barium germanide (BaGe2) (P6/mmm, no. 191) was studied in vdW-DF-C09 (remark: doubtful), where its N(E) within ~0.4 eV of EF equals 0.531 states/eV per atom.
B_C (next to 2 Nb and 4 Zr) in zirconium niobium carbide (Zr3NbC4) (Cmmm, no. 65) (x_B = 4.17%) was studied in r2SCAN, where its N(E) within ~0.4 eV of EF equals 0.211 states/eV per atom.
calcium lanthanum cobalt oxide (CaLa2CoO6) (R-3, no. 148) was studied in r2SCAN (remark: doubtful: the run may have ended in a false, metastable or unconverged electronic or spin state), where its N(E) within ~0.4 eV of EF equals 0.330 states/eV per atom, its near-EF spin polarization equals -98.13 % and its largest single-site spin moment (m_max) equals 0.797 Bohr magnetons.
MgCd2Y3PtCu2 (Amm2, no. 38) was studied in LDA, where its N(E) within ~0.4 eV of EF equals 0.826 states/eV per atom.
Within r2SCAN, Sc substituting for Sr in BaSrTiNbO6 (F-43m) (1 in 4) (remark: doubtful: the k-mesh, or the interpolation on it, may be too coarse) is found to have a N(E) within ~0.4 eV of EF of 0.264 states/eV per atom.
V_Ni^× (site 1 of 4) in Mn-Fe-Pd-Ni compound MnFePd2Ni4 (Pmm2, no. 25) (32 atoms/cell) was studied in r2SCAN, where its N(E) within ~0.4 eV of EF equals 0.573 states/eV per atom, its near-EF spin polarization equals -48.27 %, its net magnetic moment of the simulation cell (spin only) equals 41.41 Bohr magnetons and its largest single-site spin moment (m_max) equals 3.870 Bohr magnetons.
Within HSE12s, titanium silicide (Ti10Si7) (P-31m, no. 162) is found to have a N(E) within ~0.4 eV of EF of 0.515 states/eV per atom.
Sc2ZrN3 (P-3m1) was studied in r2SCAN, where its N(E) within ~0.4 eV of EF equals 0.171 states/eV per atom.
Within optB88-vdW, barium copper sulfide (BaCu3S3) (R-3, no. 148) is found to have a N(E) within ~0.4 eV of EF of 0.644 states/eV per atom.
Mo_Ti (next to 8 Al and 4 Ti) in Ti-In-Al compound Ti3InAl2 (P4/mmm, no. 123) (1 out of 12) was studied in HSE06, where its N(E) within ~0.4 eV of EF equals 0.488 states/eV per atom.
Within PBEsol, the Y-Co-Cu compound Y6CoCu5 (C2/m, no. 12) is found to have a N(E) within ~0.4 eV of EF of 0.711 states/eV per atom.
Within r2SCAN, C substituting for N (next to 3 Cr and 3 Ti) in TiMo2CrN4 (Cm) (1 in 16) is found to have a N(E) within ~0.4 eV of EF of 0.337 states/eV per atom, a near-EF spin polarization of -14.50 %, a net magnetic moment of the simulation cell (spin only) of 2.288 Bohr magnetons and a largest single-site spin moment (m_max) of 2.348 Bohr magnetons.
Within r2SCAN, V_Ge^× (site 3 of 3) in Si2CGe (Pmm2, no. 25) (48 atoms/cell) is found to have a N(E) within ~0.4 eV of EF of 0.113 states/eV per atom.
V_Co^× (6-fold site) in Zr4Co7Ge3Si3 (R3m, no. 160) (34 atoms/cell) was studied in BEEF-vdW (remark: doubtful: the average over energy may be far from the value at the Fermi level itself, and can even change the other way), where its N(E) within ~0.4 eV of EF equals 0.546 states/eV per atom.
Within r2SCAN, the Ti-Mo-Rh compound Ti2MoRh9 (P4/mmm, no. 123) is found to have a N(E) within ~0.4 eV of EF of 0.663 states/eV per atom.
La6Sn2NO (Fm-3m) was studied in vdW-DF3-opt2, where its N(E) within ~0.4 eV of EF equals 0.763 states/eV per atom.
hafnium rhodium silicide (HfRhSi) (Pnma, no. 62) was studied in TM, where its N(E) within ~0.4 eV of EF equals 0.606 states/eV per atom.
Within r2SCAN, Si_Sn in A15 Mo3Sn (1 out of 8) is found to have a N(E) within ~0.4 eV of EF of 0.540 states/eV per atom.
yttrium zirconium antimonide (YZrSb) (I4/mmm, no. 139) was studied in HSE06, where its N(E) within ~0.4 eV of EF equals 0.801 states/eV per atom.
Within HSE06, V_Sr^× in strontium nickel silicide (SrNi2Si2) (I4/mmm, no. 139) (25 atoms/cell) is found to have a N(E) within ~0.4 eV of EF of 0.427 states/eV per atom.
Within PBEsol, As_Ge (next to 2 Ge, 2 Ni and 4 Pd) in palladium nickel germanide (Pd3NiGe4) (Pm, no. 6) (1 out of 16) is found to have a N(E) within ~0.4 eV of EF of 0.318 states/eV per atom.
Zr_Ti (site 3 of 3) in titanium boride (Ti5B6) (Cmmm, no. 65) (1 out of 20) was studied in r2SCAN, where its N(E) within ~0.4 eV of EF equals 0.447 states/eV per atom.
Within r²SCAN+D3(BJ), V_Sc^× in Sc-Pd-Ag compound ScPd2Ag (P4/mmm, no. 123) (32 atoms/cell) is found to have a N(E) within ~0.4 eV of EF of 0.158 states/eV per atom.
Within HISS, Hg substituting for Ga in Mg5GaSn (P4/mmm) (1 in 8) (remark: doubtful) is found to have a N(E) within ~0.4 eV of EF of 0.217 states/eV per atom.
Within r²SCAN+D3(BJ), the Au-Ag-Zn compound AuAg5Zn6 (Cmmm, no. 65) is found to have a N(E) within ~0.4 eV of EF of 0.232 states/eV per atom.
Within PBEsol+U, hafnium molybdenum nitride (HfMoN) (P4/nmm, no. 129) is found to have a N(E) within ~0.4 eV of EF of 0.392 states/eV per atom.
Within r²SCAN+rVV10, chromium bismuth selenide (Cr4BiSe8) (R-3m, no. 166) is found to have a N(E) within ~0.4 eV of EF of 0.350 states/eV per atom, a near-EF spin polarization of 74.68 % and a largest single-site spin moment (m_max) of 3.136 Bohr magnetons.
Within HSE06, Rh_Ni in nickel boride (Ni2B) (I4/mcm, no. 140) (1 out of 16) is found to have a N(E) within ~0.4 eV of EF of 0.381 states/eV per atom.
N_O (site 1 of 9) in titanium oxide (TiO) (Pm, no. 6) (1 out of 18) was studied in HSE06, where its N(E) within ~0.4 eV of EF equals 0.082 states/eV per atom.
Al substituting for Ge in MnGaGe (P4/nmm) (1 in 8) was studied in r2SCAN (remark: doubtful: the cells may be in different spin or electronic states, so their differences needn't come from the stated change), where its N(E) within ~0.4 eV of EF equals 0.427 states/eV per atom, its near-EF spin polarization equals 13.26 %, its net magnetic moment of the simulation cell (spin only) equals 19.02 Bohr magnetons and its largest single-site spin moment (m_max) equals 2.704 Bohr magnetons.
C substituting for N (site 4 of 7) in Hf4Zr2TiN7 (R3m) (4.76% C) was studied in r2SCAN, where its N(E) within ~0.4 eV of EF equals 0.309 states/eV per atom.
Ga_Zn in Ba-Sr-Ag-Zn compound Ba3Sr3AgZn2 (P31m, no. 157) (1 out of 6) was studied in AM05, where its N(E) within ~0.4 eV of EF equals 1.078 states/eV per atom.